DFT results

4H-silicon carbide [P63mc], C interstitial, 4H polytype, charge +1, spin 1/2, about C1 symmetry, nucleus: C with 4 Si at 1.84 to 1.90 Å, 3.68 Å from the atom with the most spin, mean of 2 alike | r²SCAN on HSE06 geometries (remark: in a test radical the isotropic part was over 25% off the all-electron value) | isotropic ¹³C hyperfine coupling a: 19.4 MHz | axial ¹³C hyperfine coupling b (A∥ = a + 2b): 3.43 MHz